DFT results

compound & space group & system & method & remark & ¹⁷O quadrupole coupling constant [MHz] & atomic spin population (Voronoi partitioning) [electrons] \\
\hline
HfO2 & Pca21 & Si on Hf's site next to a vacancy of O, charge -1, spin 1/2, on the O site with 3 Hf at a mean 2.10 Å, about C1 symmetry, nucleus: O with 1 Si at 1.74 Å and 2 Hf at 2.07 to 2.20 Å, 1.74 Å from the atom with the most spin & r2SCAN on HSE06 geometries & the electron may be partly the host's own & -3.58 & 0.040 \\